Simulation summary

- CuPt-ordered GaAs₀.₅Sb₀.₅: GGA-PBE (remark: doubtful) DOS within ~0.2 eV of E_F 0.029 states/eV per atom
- ordered Cd₀.₅Zn₀.₅S₀.₅Se₀.₅ (space group Pmm2, No. 25), +0.75% biaxial strain in the (100) plane: MACE-MPA-0 (machine-learned potential) wavenumber of the lowest-lying optical phonon at the Brillouin zone centre (negative if imaginary) 57.79 1/cm
- BaZrO₂Cl₂ (space group P4mm, No. 99): HSE06@PBE calculated bandgap 3.75 eV
- ScInAl₂As₄ (space group P4/mmm, No. 123): r2SCAN meta-GGA ΔH_f -0.49 eV atom⁻¹